DFT results

| Formula | Case | Method | Remark | Result |
|---|---|---|---|---|
| gas-phase reaction Al(OiPr)3 → AlH(OiPr)2 + Me2CO | - | ωB97M(2)//PBE0-D3(BJ) | not checked against measurements | ΔH_rxn at 298 K 173.3 kJ mol⁻¹ |
| gas-phase reaction Ca(OMe)2 → CaH(OMe) + HCHO | - | CCSD(T)//PBE0-D3(BJ) | not checked against measurements | ΔH_rxn at 298 K 246.1 kJ mol⁻¹ |
| the gas-phase reaction Ta(OMe)5 → TaH(OMe)4 + HCHO | - | PBE0-D3(BJ) | not checked against measurements | ΔH_rxn at 298 K 219.2 kJ mol⁻¹; reaction entropy at 298 K and 1 bar 155 J/(mol K) |
| gas-phase reaction MoOF2 → MoF2 + O | - | rev-vdW-DF2//PBE0-D3(BJ) | not checked against measurements | ΔrH(298 K) 731.0 kJ mol⁻¹ |
| the gas-phase reaction MoCl4(PMe3)2 + H2 → MoHCl3(PMe3)2 + HCl | - | r²SCAN-D4//PBE0-D3(BJ) | not checked against measurements | ΔH_rxn at 298 K 93.8 kJ mol⁻¹ |
| gas-phase reaction cyclo[C(CH(CH3)2)CH2CH2C(CH3)CHCH] → cyclo[C(C(CH3)2)CH2CHC(CH3)CHCH] + H2 | - | RPBE//PBE0-D3(BJ) | not checked against measurements | ΔrH(298 K) 73.1 kJ mol⁻¹ |
| gas-phase reaction Zr(MeCp)2Me(OMe) + H2O → Zr(MeCp)2Me(OH) + MeOH | - | ωB97M-V//PBE0-D3(BJ) | not checked against measurements | ΔH_rxn at 298 K 11.3 kJ mol⁻¹; reaction Gibbs energy, ΔrG, at T = 298 K and p = 1 bar 7 kJ mol⁻¹; reaction Gibbs energy, ΔrG, at T = 500 K and p = 1 bar 3 kJ mol⁻¹; reaction Gibbs energy, ΔrG, at T = 700 K and p = 1 bar -3 kJ mol⁻¹ |
| the gas-phase reaction Hf(NMe2)3(NEtMe) → Hf(NHMe)(NMe2)3 + C2H4 | - | CCSD(T)//PBE0-D3(BJ) | not checked against measurements | ΔH_rxn at 298 K 84.2 kJ mol⁻¹ |
| gas-phase reaction RuH2(PF3)4 + NH3 → RuH(NH2)(PF3)4 + H2 | - | ωB97M(2)//PBE0-D3(BJ) | not checked against measurements; a species has a lower, rearranged form | ΔH_rxn at 298 K 195.4 kJ mol⁻¹ |
| gas-phase reaction ZrCp2Cl2 + HF → ZrCp2FCl + HCl | - | r²SCAN-D4//PBE0-D3(BJ) | not checked against measurements | ΔH_rxn at 298 K -14.7 kJ mol⁻¹ |
| gas-phase reaction CH3C(O)OH + cyclo[OSiH2OSiH2] → CH3C(O)OSiH2OSiH2OH | second reactant: a molecular model of a siloxane ring of two Si; surface modeled: silica | PBE0-D3(BJ)//ωB97X-D3(BJ) | not checked against measurements | ΔrH(298 K) -131.3 kJ mol⁻¹ |
| gas-phase reaction TaCl3 → TaCl2 + Cl | - | r²SCAN+rVV10//PBE0-D3(BJ) | a ground state's spin is unsure | ΔrH(298 K) 473.0 kJ mol⁻¹ |
| bimolecular gas-phase abstraction step SiH3 + IrCl3 → SiH3Cl + IrCl2 | - | ωB97M-V//ωB97X-D3(BJ) | this method missed its lab check on transition metals' reaction enthalpies; strong spin-orbit coupling is left out | ΔrH(298 K) -238.8 kJ mol⁻¹; Gibbs free energy of the products relative to the reactants at 100 °C and 1 bar -230.3 kJ mol⁻¹; Gibbs free energy of the products relative to the reactants at 200 °C and 1 bar -227.8 kJ mol⁻¹; Gibbs free energy of the products relative to the reactants at 300 °C and 1 bar -225.2 kJ mol⁻¹; Gibbs free energy of the products relative to the reactants at 400 °C and 1 bar -222.6 kJ mol⁻¹ |
| gas-phase reaction CoCl2 + SiH4 → CoHCl + SiH3Cl | - | ωB97M-V//PBE0-D3(BJ) | not checked against measurements | ΔH_rxn at 298 K 72.2 kJ mol⁻¹; reaction Gibbs energy, ΔrG, at T = 298 K and p = 1 bar 67 kJ mol⁻¹; reaction Gibbs energy, ΔrG, at T = 500 K and p = 1 bar 62 kJ mol⁻¹; reaction Gibbs energy, ΔrG, at T = 700 K and p = 1 bar 56 kJ mol⁻¹ |
| the gas-phase reaction TeEt2 → TeHEt + C2H4 | - | PBE0-D3(BJ) | not checked against measurements | ΔH_rxn at 298 K 111.6 kJ mol⁻¹; reaction entropy at 298 K and 1 bar 164 J/(mol K) |
| the gas-phase reaction Al(C2H5)2Br → Al(C2H5) + CH3CH2Br | - | RPBE//PBE0-D3(BJ) | not checked against measurements | ΔrH(298 K) 284.2 kJ mol⁻¹ |